DFT results

Formula	Symmetry	System	Functional	Remark	Result
MgHg₂STe₂	P3m1	-	PET-OMat-S (machine-learned potential)	without LO-TO splitting	top zone-centre optical mode 238 1/cm
CaLaPdCu	Amm2	-	DFT-r2SCAN	-	volume per atom 24.5 A^3/atom
CaMgO2	P4/nmm	-	DFT-PBEsol	-	enthalpy of formation -2.66 eV atom⁻¹
TaTi3Si2Ge2	Pm	-	rMS-RPBEl	-	density of states within about 0.2 eV of the Fermi energy 0.526 states/eV per atom
LiHgSeI	R3m	-	mBJ	doubtful	reciprocal of the direction-averaged inverse hole effective mass 0.231 m_0
Mn₃Pt₂	P4/mmm	-	DFT (LDA)	not the ground state; doubtful	density of states within about 0.2 eV of the Fermi energy 1.109 states/eV per atom; spin polarization near the Fermi level 16.63 %; largest local magnetic moment (spin contribution) 3.453 μ_B
RbO₂Cl	Cmcm	+1% equibiaxial strain in (001)	DFT-HSE06	-	theoretical minimum direct energy gap 4.692 eV
BaB₂GeO₆	R3̄	under uniaxial strain of +1.5% in the [0001] direction, other dimensions fixed	DFT-PBEsol	-	elastic strain energy 0.985 meV/atom; σ_uniaxial (tensile > 0) 1.795 GPa
cuprite (Cu₂O)	-	under uniaxial strain of +2.25% in the [111] direction, other dimensions fixed	LDA+U	-	elastic strain energy 2.477 meV/atom; σ_uniaxial (tensile > 0) 3.201 GPa
V2W2O11	R-3m	-	r2SCAN+D3(BJ)	doubtful	reciprocal of the direction-averaged inverse hole effective mass 2.139 m_0
PdGeSe₄	P2/m	-	MS-PBEl	doubtful: it includes the strain energy of another functional's geometry	enthalpy of formation -0.21 eV atom⁻¹
ZnNbF₆	P312	under 20 GPa pressure	DFT-r2SCAN	-	theoretical band-gap energy 0.00 eV
gamma-Mg₂SiO₄	-	+3% [111] uniaxial strain	DFT-r2SCAN	-	elastic strain energy 8.456 meV/atom; σ_uniaxial (tensile > 0) 10.05 GPa
CsKCd₂AsP	C2/m	-	PET-MAD-S 1.6 (machine-learned potential)	-	volume per atom 31.3 A^3/atom
AlB3N4	Pm	-0.5% uniaxial strain along [001]	DD-PBE0	-	theoretical band-gap energy 4.45 eV
HgGa2SnAs4	I-42m	-	DFT-r2SCAN	-	theoretical band-gap energy 0.00 eV
Mg₅PdGa	P4/mmm	-	DFT-r2SCAN	-	density ρ 3.551 g/cm^3; average distance from each atom to its closest neighbor 2.775 Å; a-axis length 4.481 Å; unit cell dimension c 6.933 Å; average distance from the Ga site to its 12 nearest neighbors 3.050 Å
χ-WCo₃	-	-2% [0001] uniaxial strain	WC	-	magnetic moment per atom 0.20 Bohr magnetons per atom
TaNb5N6	P-62m	-	PET-OMat-S (machine-learned potential)	without LO-TO splitting	top zone-centre optical mode 643 1/cm
Cu2InFeSe4	I-42m	-	DFT-r2SCAN	-	magnetic moment per atom 0.58 Bohr magnetons per atom
ScB3N4	Pm	-	DFT-PBEsol	doubtful	average high-frequency dielectric constant 7.257; directionally averaged long-wavelength refractive index 2.694
AcBr₂I	Cmcm	-	DFT-r2SCAN	-	volume per atom 34.9 A^3/atom
LiZrNO	Pmmn	-	RPA@r2SCAN	doubtful: it includes the strain energy of another functional's geometry	enthalpy of formation -2.25 eV atom⁻¹
Ir₅Ni	P4/mmm	-2% equibiaxial strain in (110)	DFT-PBEsol	-	lowest Γ-point phonon frequency excluding acoustic modes (imaginary reported as negative) 82.46 1/cm